First-principles data

Task: estimate the HSE06 with spin-orbit coupling where it matters, at 300 K result for GaAl2Si2As3 [P63mc].
Answer: density-of-states mass of the electrons in HSE06 2.05 mₑ

Q: What does HSE06 with spin-orbit coupling where it matters, at 300 K give for cubic Bi$_{2}$O$_{3}$ [I$\bar{4}$3d]?
A: The density-of-states mass of the electrons in HSE06 is 8.87 mₑ.

Task: estimate the HSE06 with spin-orbit coupling where it matters, at 300 K result for rhombohedral AlGeTe [R$\bar{3}$m].
Answer: density-of-states mass of the electrons in HSE06 0.14 mₑ

Task: estimate the HSE06 with spin-orbit coupling where it matters, at 300 K result for hexagonal GaAlSi4As2 [P63mc].
Answer: density-of-states mass of the electrons in HSE06 1.80 mₑ